GGA-PBEsol predicts that CuAu-ordered In₀.₅Ga₀.₅Sb (space group No. 115) has an average volume per atom of 31.3 Å³ per atom. MACE-MPA-0 (machine-learned potential) gives Pt₃NiGeSi₃ (space group No. 6) an average volume per atom of 14.9 Å³ per atom. PET-OMAD-S+D3(BJ) (machine-learned potential) gives ScBAl₂N₄ (space group No. 111) an average volume per atom of 9.9 Å³ per atom. GGA-PBEsol predicts that Sn₂Si₃CGe₄ (space group No. 44) has an average volume per atom of 21.2 Å³ per atom.